Calculated properties

formula	case	theory	remark	E(triplet) − E(singlet) [eV]
slab model of the monoclinic HfO2 (011) surface (P21/c, free-standing, 8 cation layers)	2×1 cell, bare	r2SCAN+rVV10	not checked against measurements; rough	4.5
freestanding AlN thin film with (0001) orientation and 2 cation layers derived from the wurtzite structure (P63mc)	2×2 cell, with 1 × (N³⁻ added on the positive face and N³⁻ taken off on the negative face) per 33 Å² cell, faces named by its polarization as cut	r2SCAN+rVV10	not checked against measurements; unsure, as the film's gap is nearly or fully closed in r2SCAN+rVV10; the film left that phase as it relaxed, and what it became depends on the search; rough	0.4